{"formula": "6-atom Cu nucleus on a Ta(110) substrate", "case": "unreacted with the surface", "xc": "PBEsol", "remark": "the same calculation in r2SCAN+rVV10 missed its lab check", "energy of the heaped or upright form less the flat-lying form [eV]": 0.97}
{"formula": "(-131) twin boundary in monoclinic HfO2", "xc": "r2SCAN", "remark": "from thin grains and few k-points, so it can be tenths of an eV off", "highest occupied level relative to the bulk valence band maximum [eV]": -0.03, "lowest empty level relative to the bulk conduction band minimum [eV]": 0.08}
{"formula": "Σ19 (116)[1-10] symmetric tilt grain boundary in rock-salt TiN", "xc": "LAK + Landauer transport", "remark": "the same calculation in r2SCAN missed its lab check on pure metals' clean boundaries", "specific resistance [fΩ m²]": 2.15, "mean electron reflection probability [%]": 71.6, "Landauer conductance per area [×10¹⁵ S/m²]": 0.3333}
{"formula": "Ru", "sg": "P63/mmc", "case": "Mg on Ru's site at the I2 stacking fault on (0001)", "xc": "r2SCAN", "remark": "this method missed its lab check; the reference site may not be converged", "change in the fault energy per 1% of sites (estimated for a dilute random solution) [mJ/m²]": -28.5}
{"formula": "the gas-phase dissociative electron attachment e⁻ + BH3(AsH3) → BH2(AsH3) + H⁻", "xc": "B2GP-PLYP-D3(BJ)//ωB97X-D3(BJ)", "remark": "not checked against measurements", "thermochemical threshold energy at 0 K [eV]": 3.48}
{"formula": "B in place of Hf at the 180° domain wall on (010) in polar orthorhombic (Pca21) Hf0.5Zr0.5O2", "case": "with the tetragonal pattern reversed and the polar layers in register, which is locally Pbca, cations ordered in planes that alternate along c, charge -1, defect at (0, 0, 0) of the non-polar parent's cell, one defect per 53 Å² of wall, wall moving with oxygen crossing the cation plane", "xc": "HSE06 on r2SCAN+rVV10 geometries", "remark": "not checked against measurements", "barrier for the same area of wall without the defect [eV]": 0.849}
{"formula": "hydrogen interstitial (H_i) in a-In-Ga-Zn-O with In:Ga:Zn = 1:2:1", "case": "mean over sites", "xc": "HSE06", "remark": "a learned potential made the glass; not checked against measurements; only 14 of 32 sites gave a value; in r2SCAN it would probably ionise first at some sites; a larger cell would probably lower r2SCAN's barrier at some sites", "lowest single-hop barrier (charge -1, from H on metal to a hydroxyl) [eV]": 1.19}
{"formula": "bare Pt(111)", "case": "one impact of a neutral 6.8 eV Xe atom, incident at 45° from the normal, on a line that passes 1.69 Å from Pt at the top and 0.41 Å from Pt at the top, slab at 0 K, depths below the host's highest atom, negative above it", "xc": "r2SCAN molecular dynamics", "remark": "one trajectory, not a mean", "gain in potential energy (at 379 fs) [eV]": 0.90}
{"formula": "free pair of neutral hydrogen and molybdenum atoms", "case": "lowest electronic state found, head-on collision, by centre-of-mass energy", "xc": "scalar-relativistic CCSD(T)", "remark": "not checked against measurements", "distance of closest approach (at 1000 eV) [Å]": 0.1849, "distance of closest approach (at 3000 eV) [Å]": 0.0986}
{"formula": "wurtzite zinc monoxide", "case": "defect pair of a Na-on-Zn substitution and a H interstitial defect (Na_Zn–H_i), charge 0, Cs symmetry, atom: the defect's H, with 1 O as neighbours", "xc": "r2SCAN", "single-atom (Einstein) wavenumber (stiffest axis, with all other atoms held) [cm-1]": 3471, "single-atom (Einstein) wavenumber (middle axis, with all other atoms held) [cm-1]": 869, "single-atom (Einstein) wavenumber (softest axis, with all other atoms held) [cm-1]": 819}
{"formula": "SiGe (F-43m) with In on 3.7% of the Ge sites (8.7×10²⁰ cm⁻³)", "case": "ordered alloy, periodic array of neutral dopants, at the undoped r2SCAN lattice, no spin-orbit coupling", "xc": "HSE06 on r2SCAN geometries", "remark": "this method missed its lab check", "optical effective mass (undoped host with as many holes in rigid bands) [m_e]": 0.329, "unscreened plasma energy (undoped host with as many holes in rigid bands) [eV]": 1.91}
{"formula": "PdSn4", "sg": "No. 68", "case": "r2SCAN structure, axes c < a < b", "xc": "r2SCAN + spin-orbit coupling", "ballistic conductance per area (across the (001) plane) [×10¹⁵ S/m²]": 0.369, "ballistic conductance per area (across the (100) plane) [×10¹⁵ S/m²]": 0.369, "ballistic conductance per area (across the (010) plane) [×10¹⁵ S/m²]": 0.329, "ballistic conductance per area (across the (110) plane) [×10¹⁵ S/m²]": 0.371, "ballistic conductance per area (across the (101) plane) [×10¹⁵ S/m²]": 0.365, "ballistic conductance per area (across the (011) plane) [×10¹⁵ S/m²]": 0.376}
{"formula": "the aqueous cleavage of the Si-O bond of Si(OH)3-OSi(OH)3 (a cluster model of SiO2) by OH⁻", "case": "2 further explicit waters, etchant at 1 mol/L, associative path", "xc": "r2SCAN-D4/SMD//B3LYP-D4", "remark": "this method missed its lab check", "Gibbs energy of the reactant complex relative to the separated reactants (25 °C) [kJ/mol]": -46.3, "Gibbs energy of the first transition state relative to the separated reactants (Si-O forms and H transfer, 25 °C) [kJ/mol]": -2.1, "Gibbs energy of the intermediate relative to the separated reactants (adduct, 25 °C) [kJ/mol]": -13.5, "Gibbs energy of the second transition state relative to the separated reactants (Si-O breaks, 25 °C) [kJ/mol]": 0.9, "Gibbs energy of the product complex relative to the separated reactants (25 °C) [kJ/mol]": -38.0}
{"formula": "hydroxyl-covered α-Al2O3(0001) surface bearing 15.3 bridging OH groups nm⁻²", "case": "reaction O-H* + HfCl4 → O-HfCl3* + HCl (first ligand exchange), 1.37 nm² cell", "xc": "ωB97M-V//r2SCAN+rVV10", "remark": "r2SCAN+rVV10 missed its lab check on barriers; other bonds change too", "reverse barrier (from the adsorbed products) [eV]": 0.85}
{"formula": "In-Ga-Zn oxide (amorphous, 5:1:6 metal atomic ratio)", "case": "Zn atom (bonded to 4 O at 1.91 to 1.99 Å) (the higher in coupling of 2 such), defect-free, quenched sample 2", "xc": "r2SCAN", "remark": "such values missed their lab check; a learned potential made the glass", "quadrupole coupling C_Q of ⁶⁷Zn [MHz]": -12.2, "field-gradient asymmetry η": 0.53}
{"formula": "[Ag(C2H7NO)(H2O)]+ in aqueous media", "case": "linear, singlet, ligand bound by 1 amine N, protonated at alcohol O; ligand, in any protonation state: ethanolamine", "xc": "ωB97M-V/SMD//B3LYP-D4 with 12 explicit outer waters", "total intrinsic atomic orbital charge on the outer waters [e]": 0.21}
{"formula": "bare Si(100) slab with p(2×2) dimer buckling", "case": "O atom (bonded to C, and to Si of the surface; O-C 1.31 Å, O-surface Si 1.83 Å) of intact adsorbed Cr(CO)6, coverage 0.85 per nm²", "xc": "r2SCAN ΔSCF on r2SCAN+rVV10 geometries", "remark": "its lab check passed, but had no case like this; less sure, as electrons probably drifted into a level that the hole pulls down", "core-level O 1s binding energy (from the vacuum level of the adsorbate-free surface, calibrated to one measured line) [eV]": 537.31}
{"formula": "an isolated pair of neutral V and Cs atoms", "case": "lowest electronic state found, relative to the separate atoms", "xc": "scalar-relativistic CCSD(T)", "remark": "not checked against measurements", "interaction energy (0.4 Å apart) [eV]": 3815.9, "interaction energy (0.45 Å apart) [eV]": 2769.4, "interaction energy (0.5 Å apart) [eV]": 2018.7, "interaction energy (0.6 Å apart) [eV]": 1102.1, "interaction energy (0.7 Å apart) [eV]": 651.5, "interaction energy (0.8 Å apart) [eV]": 412.5}
{"formula": "gas-phase reaction Mg(dmap)2 → Mg(dmap) + dmap", "case": "dmap: 1-dimethylamino-2-propoxo", "xc": "PBE0-D3(BJ)", "remark": "not checked against measurements", "bond dissociation enthalpy at 298 K [kJ/mol]": 459.3, "reaction entropy at 298 K and 1 bar [J/(mol K)]": 221}
{"formula": "[Cu(H2O)4]⁺(aq) + CHO2⁻(aq) ⇌ [Cu(CHO2)(H2O)2](aq) + 2 H2O", "case": "ligand, in any protonation state: formate", "xc": "DLPNO-CCSD(T)/CBS//B3LYP-D4 plus ωB97M-V/SMD solvation with no outer waters", "remark": "the same calculation in ωB97M-V/SMD missed its lab check; the method's mean absolute error on like measurements is 9.5 log units", "log10 of the binding constant at 25 °C": 8.5}
{"formula": "IGZO", "sg": "No. 160", "case": "Mg-on-In substitution (MgIn), ordered model, charge +1, no free-carrier scattering, 1e20 defects/cm³, averaged over directions", "xc": "PBEsol (partly with r2SCAN force constants) + T-matrix and Boltzmann transport", "remark": "the same calculation in r2SCAN missed its lab check on dopants that give free carriers; the defect's scattering is probably a little low; the real, disordered material conducts heat much less well", "lattice thermal conductivity at 200 K [W/(m K)]": 26.4, "lattice thermal conductivity at 400 K [W/(m K)]": 12.9, "lattice thermal conductivity at 600 K [W/(m K)]": 8.57}
{"formula": "cluster of 4 Ni atoms on α-cristobalite SiO2(101) with 4.9 surface F per nm²", "case": "lowest form found, unreacted with the surface", "xc": "rev-vdW-DF2", "remark": "the same calculation in r2SCAN+rVV10 missed its lab check; an atom lies within the surface; includes the cost of raising sunken adatoms to the surface; rests on an intact structure that is metastable against reacting with the surface", "energy to detach one atom as an isolated adatom [eV]": 2.29}
{"formula": "H(ads) on Mo(110) with an existing C6H6 coverage of 2.3 nm⁻²", "case": "1.75 nm² cell", "xc": "RPBE//rev-vdW-DF2", "remark": "the same calculation in rev-vdW-DF2 missed its lab check on clean surfaces; the clean surface's cell may differ in width", "change in adsorption energy from the clean surface (positive if weaker) [eV]": 0.07}
{"formula": "a bilayer of WSSe (Se-W-S from the bottom) on MoSSe (Se-Mo-S from the bottom) in AbA CbC stacking", "case": "sites lettered from the bottom, anions in capitals, strained to a common lattice", "xc": "r2SCAN+rVV10", "remark": "not checked against measurements", "energy relative to AbA BaB stacking [meV per unit cell]": 18.78, "interlayer spacing between the facing atomic planes [Å]": 3.270, "electrostatic potential step (vacuum above minus below) [mV]": -1332.1, "interlayer shear mode of rigid layers [cm-1]": 12.5, "interlayer breathing mode of rigid layers [cm-1]": 27.2, "electron transfer from the lower layer to the upper [×10¹² cm⁻²]": -3.78}
{"formula": "gaseous Ti(C9H18N2O)2 (C9H18N2O has SMILES CC1(C)C[N-]CCOCC[N-]C1)", "case": "from the crystal with space group P21/c, 4 formula units per primitive cell, hypothetical packing copied from the Zr analogue", "xc": "rev-vdW-DF2", "dipole moment [D]": 2.24, "mean Ti-N bond length [Å]": 1.959, "mean Ti-O bond length [Å]": 2.514}
{"formula": "gaseous AsH2(SH)", "case": "name: (sulfanyl)arsine", "xc": "ωB97M-V without VV10//ωB97X-D3(BJ)", "remark": "not checked against measurements", "mean static electronic polarizability [Å³]": 8.38}
{"formula": "In-Zn-O in the amorphous phase (In:Zn at. ratio 1:1)", "case": "In atom (bonded to 5 O at 2.07 to 2.33 Å), defect-free, quenched sample 3", "xc": "r2SCAN", "remark": "such values missed their lab check, which had only other elements; a learned potential made the glass", "quadrupole coupling C_Q of ¹¹⁵In [MHz]": 237, "field-gradient asymmetry η": 0.86}
{"formula": "h-BN", "sg": "P63/mmc", "case": "vacancy of B, at the measured lattice, charge -2, spin 1/2, about Cs symmetry, nucleus: B with 3 N at 1.43 to 1.45 Å, 3.78 Å from the atom with the most spin, mean of 2 alike", "xc": "HSE06", "remark": "in a test radical the isotropic part was over 25% off the all-electron value", "principal ¹¹B hyperfine value (smallest in size) [MHz]": 1.34, "principal ¹¹B hyperfine value (middle in size) [MHz]": 1.64, "principal ¹¹B hyperfine value (largest in size) [MHz]": 3.08, "core-polarization part of the isotropic ¹¹B hyperfine coupling [MHz]": -0.12}
{"formula": "In-Ga-Zn oxide (amorphous, 10:1:1 metal atomic ratio)", "case": "O atom (of those within 4 Å) whose 1s level changes most at an O vacancy (charge +2)", "xc": "LAK ΔSCF on r2SCAN geometries", "remark": "not checked against measurements; a learned potential made the glass; some sites aren't minima in HSE06; some sites include a lasting rearrangement of the glass", "scatter (1σ) of the core-level O 1s binding-energy shift (over 16 sites) [eV]": 0.34}
{"formula": "B3 aluminium arsenide", "case": "V_As, charge +3, no free-carrier scattering", "xc": "PBEsol (partly with r2SCAN force constants) + T-matrix and Boltzmann transport", "remark": "the same calculation in r2SCAN missed its lab check on dopants that give free carriers; the defect's scattering is probably a little low; a lower structure may have been missed; this charge state may not be the stable one", "threshold defect concentration (lowering the lattice thermal conductivity at 300 K by 10%) [cm⁻³]": 2e+18, "threshold defect concentration (lowering the lattice thermal conductivity at 300 K by 50%) [cm⁻³]": 2.4e+19}
{"formula": "gas-phase reaction SiH3(StBu) → SiH2 + tBuSH", "xc": "transition-state theory on PBE0-D3(BJ)", "remark": "not checked against measurements; the saddle lies below the separated products", "log10 of the high-pressure rate constant in s⁻¹ (200 °C)": -13.8, "log10 of the high-pressure rate constant in s⁻¹ (300 °C)": -8.6, "log10 of the high-pressure rate constant in s⁻¹ (400 °C)": -5.3}
{"formula": "Cl on O's site in amorphous In-Ga oxide (In:Ga = 1:2)", "case": "at an O site originally bonded to Ga at 1.94 Å, Ga at 1.97 Å, In at 2.19 Å", "xc": "DD-PBE0", "remark": "a learned potential made the glass; not checked against measurements; one site in one model; includes a lasting rearrangement of the glass", "transition level below conduction band (+1/-1) [eV]": -0.31}